DFT results

| Formula | System | Method | Remark | Bader charge on the reacting Ru atom in the transition state [e] | Bader charge on the reacting C atom in the transition state [e] | Bader charge on the reacting H atom in the transition state [e] |
|---|---|---|---|---|---|---|
| bare Ru(0001) surface | reaction HfCp(OMe)3 → C8H13HfO3* + H* (by C-H scission; HfCp(OMe)3 = (cyclopentadienyl)trimethoxohafnium) at a full inhibitor layer of acetylacetone (enol) (bound by Hacac → C5H7O2* + ½ H2; 2.5 per nm²), less one molecule per cell,, 1.57 nm² cell | r²SCAN+rVV10 | an unconfirmed saddle; other bonds change too | 0.09 | -0.30 | 0.04 |